{"compound": "Zr₄CSb₂As", "system": "(11-20) thin film, ~7 Å thick, outermost Sb replaced by P", "method": "GGA-PBEsol", "workfunction [eV]": 3.9}
{"compound": "Pd₆Ag₂B", "space_group": "Fm-3m, No. 225", "system": "(111) face, slab thickness = 4.6 Å", "method": "r2SCAN+SOC", "workfunction [eV]": 4.9}
{"compound": "PtAs", "space_group": "P63/mmc", "system": "(10-10) surface, 6.7 Å film", "method": "GGA-PBEsol", "workfunction [eV]": 4.9}
{"compound": "WAl", "system": "(001) film, about 11 Å thick, with Si for the outermost Al", "method": "MS-B86bl", "workfunction [eV]": 3.7}
{"compound": "CaAg₃Ga₃", "space_group": "P2₁/m, No. 11", "system": "(001) face, slab thickness = 8.9 Å", "method": "vdW-DF-C09", "workfunction [eV]": 3.9}
{"compound": "La₅RuTe₄", "space_group": "I4/m, No. 87", "system": "(001) face, slab thickness = 12.8 Å", "method": "r²SCAN", "workfunction [eV]": 3.2}
{"compound": "GaGe2Bi", "system": "(110) film, about 8 Å thick", "method": "r²SCAN", "workfunction [eV]": 4.4}
{"compound": "Au₆AgIn₂", "space_group": "P4₂/mnm, No. 136", "system": "(100) face, slab thickness = 17.8 Å", "method": "GGA-PBEsol", "workfunction [eV]": 4.6}
{"compound": "Mn₂FePtNi₂", "space_group": "P4mm, No. 99", "system": "(110) face, slab thickness = 5.8 Å", "method": "r²SCAN", "workfunction [eV]": 4.6}
{"compound": "CaTiSb₂", "space_group": "R3m, No. 160", "system": "(11-20) face, slab thickness = 8.1 Å", "method": "GGA-PBEsol", "remark": "doubtful", "workfunction [eV]": 3.9}
{"compound": "TaNb₂", "space_group": "Cmmm, No. 65", "system": "(010) face, slab thickness = 20.8 Å", "method": "r2SCAN+SOC", "workfunction [eV]": 4.7}
{"compound": "In3AlN4", "space_group": "R-3m", "system": "(11-20) surface, 6.4 Å film", "method": "r²SCAN", "workfunction [eV]": 4.7}
{"compound": "RuIr₈", "system": "(110) thin film, around 12 Å thick, {100} surface in the parent cubic setting", "method": "optB88-vdW", "workfunction [eV]": 5.4}
{"compound": "Zr6NbRh5", "space_group": "Immm", "system": "(001) surface, 13.7 Å film", "method": "r²SCAN", "workfunction [eV]": 4.0}
{"compound": "Mg4GaSn", "space_group": "P4/mmm", "system": "(101) surface, 11.4 Å film", "method": "HISS", "workfunction [eV]": 3.8}
{"compound": "Ti₂Au", "space_group": "I4/mmm, No. 139", "system": "(001) face, slab thickness = 22.3 Å", "method": "GGA-PBEsol", "workfunction [eV]": 4.1}
{"compound": "Ba₃Pd₇In₂", "system": "(100) thin film, ~14 Å thick, indexed on the ordered crystal's axes", "method": "GGA-PBEsol", "remark": "doubtful: a label or description may not fit the structure that was computed", "workfunction [eV]": 3.4}
{"compound": "ScTa2Ru", "space_group": "Immm", "system": "(010) surface, 9.0 Å film", "method": "MGGAC", "workfunction [eV]": 4.6}
{"compound": "Sc₄GaC₂Bi", "space_group": "P-6m2, No. 187", "system": "(11-20) face, slab thickness = 6.7 Å", "method": "GGA-PBEsol", "workfunction [eV]": 2.9}
{"compound": "In₃Ga₂As₂Sb₃", "space_group": "I-4m2, No. 119", "system": "(100) face, slab thickness = 6.6 Å", "method": "GGA-PBEsol", "remark": "doubtful", "workfunction [eV]": 4.5}
{"compound": "ZnAl₃", "system": "(110) thin film, approx. thickness: 8 Å, orientation: {100} (parent cubic basis), substitution: Ga for outermost Al", "method": "r²SCAN", "workfunction [eV]": 4.6}
{"compound": "TiPt₅", "space_group": "Cmmm, No. 65", "system": "(100) face, slab thickness = 7.7 Å", "method": "TM", "workfunction [eV]": 5.1}
{"compound": "Y2Pt6Al", "system": "(001) film, about 12 Å thick (on the ordered crystal's own axes), with Au for the outermost Pt", "method": "GGA-PBEsol", "workfunction [eV]": 4.7}
{"compound": "SrCuGaN", "space_group": "P4/nmm, No. 129", "system": "(100) face, slab thickness = 11.2 Å", "method": "HSE", "remark": "doubtful", "workfunction [eV]": 2.6}